HgLiAgSiS₄ (I4̄, tetragonal) by DFT-PBEsol => electron effective mass 0.23 m0
Ga₂AlSbO₇ (Cm, monoclinic) by r2SCAN+D3(BJ) => electron effective mass 0.38 m0
CaRaBaSeO₆ (F4̄3m, cubic) by DFT (r2SCAN) => electron effective mass 0.50 m0
ordered Sr₂Zn₀.₅Cd₀.₅PAs (Pm, monoclinic) by DFT-PBEsol => electron effective mass 0.10 m0
AuScBa₂O₆ (Fm3̄m, cubic) by hybrid DFT (HSE06) (remark: doubtful) => electron effective mass 0.57 m0
AlGaS₃ (R3c, rhombohedral) by DFT (r2SCAN) (remark: doubtful) => electron effective mass 0.50 m0
ScCaLiF₆ (P3, trigonal) by MVS (remark: doubtful) => electron effective mass 4.46 m0
InYAgNaI₆ (R3, rhombohedral) by r2SCAN+rVV10+SOC => electron effective mass 1.07 m0
HgBa₂O₃ (R3̄m, rhombohedral) by mTASK => electron effective mass 1.50 m0
ordered Cd₀.₂₅Hg₀.₇₅O (Pm, monoclinic) by r2SCAN+D3(BJ) => electron effective mass 1.64 m0
ordered In₀.₆Al₀.₄P (I4̄m2, tetragonal) by DFT-PBEsol => electron effective mass 0.15 m0
Al₃P₂As (C222, orthorhombic) by LDA+SOC => electron effective mass 0.30 m0
ZnCdMgS₃ (Imm2, orthorhombic) by rev-vdW-DF2 => electron effective mass 0.18 m0
TiSnSe4 (P2221) by DFT (r2SCAN) => electron effective mass 0.60 m0
WZn₂CaO₆ (R3, rhombohedral) by DFT-PBEsol (remark: doubtful) => electron effective mass 1.48 m0
Cd2PbS2Te (I-4m2) by AK13 => electron effective mass 0.72 m0